Calculated properties

| compound | space group | theory | calculated band gap [eV] |
|---|---|---|---|
| OsMgSr2O6 | No. 87 | DFT-HSE06 | 0.86 |
| Sc2PtCuO6 | No. 12 | DFT-r2SCAN | 0.99 |
| TiGeMoO6 | No. 7 | r²SCAN+U | 0.94 |
| Mo7Sr9O24 | No. 148 | DFT-r2SCAN | 0.00 |